Simulation summary

crystal & space group & system & functional & remark & result \\
\hline
Ir$_3$Ni & P4/mmm, no. 123 & (110)-oriented surface, 7.6 Å thick layer & HISS & - & WF 5.59 eV \\
CsHgBrI$_2$ & P2$_1$/m, no. 11 & - & r2SCAN+D4 & - & m$_e$* 0.57 mₑ \\
Ta$_3$W$_5$ & P4/mmm, no. 123 & (110)-oriented surface, 6.8 Å thick layer & HISS & doubtful: it includes the strain energy of another functional's geometry & E$_{surf}$ 3.76 J m⁻² \\
HfPt5Al & P4/mmm & - & HISS & - & electronic DOS in a window of about ±0.4 eV centered on the Fermi energy 0.220 states/eV per atom \\